We ran r2SCAN on Mg at the Mo(110)/α-quartz SiO₂(0001) coincidence interface with O-terminated SiO₂ (1 solute per 1.19 nm², 17:6 surface unit cell match, twist angle 4.7°, SiO₂ strain -0.9% and -4.3%) (remark: this method missed its lab check; an idealized interface, with no sites tried inside the SiO2; the partner has distorted; the conductor would break within itself first; the fracture surfaces are metastable; the bare oxygen-rich face may have a lower form) and found that its effect of solute on work of separation, per solute atom, Rice-Wang (positive = cohesion-enhancing, negative = embrittling), Mo-side fracture surface carrying the solute is -0.64 eV and its change in work of separation per unit area (solute on the Mo fracture surface) is -0.09 J/m².
We ran PBEsol on F at the Σ13 (431)[-111] symmetric tilt grain boundary in bcc Mo (one solute atom per 1.01 nm²) (remark: only its sign in r2SCAN was checked against measurements) and found that its Δ(2γ_int) per solute atom in the Rice-Wang model, solute in the as-cleaved position (negative = embrittling) is -3.01 eV.
We ran PBEsol on fcc Cu Σ3(111)[11̄0] symmetrical tilt grain boundary with H solute (solute coverage of one atom per 0.66 nm²) (remark: only its sign in r2SCAN was checked against measurements) and found that its Rice-Wang embrittlement energy per solute atom, signed negative for embrittlers and positive for cohesion enhancers, solute at its lowest-energy site on either fracture surface is -0.67 eV.
We ran RPBE on silicon at the coincidence-lattice interface between Mo(110) and the N-terminated (0001̄) face of wurtzite-structure AlN (1 solute per 0.84 nm², 6:5 surface unit cell match, twist angle 19.5°, AlN strain 1.4% and -0.6%) (remark: the same calculation in r2SCAN missed its lab check; an idealized interface, with no sites tried inside the AlN; includes a transfer of charge that parted faces wouldn't have) and found that its Rice-Wang change in work of separation per solute atom, solute on the AlN fracture surface (negative if embrittling) is -2.80 eV.
When theta-phase CuAl₂, (112)[11̄0] symmetric tilt GB, Co on Cu site (solute coverage of one atom per 0.83 nm²) is calculated with r2SCAN (remark: not checked against measurements; the fracture surfaces are metastable), the Rice-Wang embrittlement energy per solute atom, signed negative for embrittlers and positive for cohesion enhancers, solute at its lowest-energy site on either fracture surface is 0.57 eV, the work of separation with solute minus that without, per area (solute at the most stable site of either fracture surface) is 0.11 J/m² and the surface binding energy of the solute with respect to a substitutional site in bulk CuAl₂, most stable site on either fracture surface, negative for binding is 0.03 eV.
We ran r2SCAN on Ta at the Σ7 (21-30)[0001] symmetric tilt grain boundary in hcp Ru (one solute atom per 0.61 nm²) (remark: only its sign was checked against measurements; the host has moments that may be an artifact) and found that its Rice-Wang embrittlement energy per solute atom, signed negative for embrittlers and positive for cohesion enhancers, solute at its lowest-energy site on either fracture surface is 0.43 eV and its work of separation with solute minus that without, per area (solute at the most stable site of either fracture surface) is 0.11 J/m².
When Zr at the Cu(111)/TiN(111) coincidence interface with N-terminated TiN (1 solute per 0.66 nm², 4:3 surface unit cell match, twist angle 30°, TiN strain -2.4% and -2.4%) is calculated with RPBE (remark: the same calculation in r2SCAN missed its lab check; an idealized interface, with no sites tried inside the TiN; the two sides sheared, so it depends on the coverage), the Rice-Wang change in work of separation per solute atom, solute on the TiN fracture surface (negative if embrittling) is -0.97 eV.
When interstitial F at the coincidence interface of Al3Sc(111) with two sheets of graphene (1 solute atom/0.87 nm², supercell matching 3:16 surface cells, rotation θ = 30°, ε(graphene) = 1.8%, 1.8%) is calculated with RPBE+D4 (remark: the same calculation in r2SCAN missed its lab check; an idealized interface, with no sites tried inside the graphene), the Rice-Wang strengthening energy per solute atom (negative if embrittling) with the solute on the graphene fracture surface is 3.50 eV.
We ran r2SCAN on manganese at the Σ5 (001) twist grain boundary in face-centered cubic iridium (solute coverage of one atom per 0.74 nm²) (remark: only its sign was checked against measurements) and found that its Δ(2γ_int) per solute atom in the Rice-Wang model, solute in the as-cleaved position (negative = embrittling) is -0.14 eV and its Δ(2γ_int), solute left at its as-cleaved site is -0.03 J/m².
When Cl occupying Si sites at the coincidence-lattice interface of B20-structured CoSi(001) against Ti-terminated TiN(111) (1 solute per 1.15 nm², 6:15 surface unit cell match, twist angle 0°, TiN strain 1.5% and -2.4%) is calculated with r2SCAN (remark: this method missed its lab check; an idealized interface, with no sites tried inside the TiN; may not be fully relaxed; the host has moments that may be an artifact; the interface was relaxed in a higher electronic state; the conductor would break within itself first), the Rice-Wang change in work of separation per solute atom, solute on the CoSi fracture surface (negative if embrittling) is -2.58 eV and the change in ideal work of separation per unit area on solute segregation, solute remaining on the CoSi surface is -0.36 J/m².
We ran RPBE on interfacial Sn in the Cu(111)/Si₃N₄(0001) coincidence interface (beta polymorph of Si₃N₄) (1 solute per 0.50 nm², 9:1 surface unit cell match, twist angle 0°, Si₃N₄ strain -0.3% and -0.3%) (remark: the same calculation in r2SCAN missed its lab check; an idealized interface, with no sites tried inside the Si3N4; the conductor would break within itself first; the fracture surfaces are metastable) and found that its effect of solute on work of separation, per solute atom, Rice-Wang (positive = cohesion-enhancing, negative = embrittling), Cu-side fracture surface carrying the solute is -0.83 eV.
We ran r2SCAN on P substituting for Ir at the Σ5 (310)[001] symmetric tilt grain boundary in CsCl-type IrAl (one solute atom per 0.85 nm²) (remark: not checked against measurements) and found that its Rice-Wang embrittlement energy per solute atom, signed negative for embrittlers and positive for cohesion enhancers, solute at its lowest-energy site on either fracture surface is -1.80 eV, its work of separation with solute minus that without, per area (solute at the most stable site of either fracture surface) is -0.34 J/m² and its surface binding energy of the solute with respect to a substitutional site in bulk IrAl, most stable site on either fracture surface, negative for binding is -4.11 eV.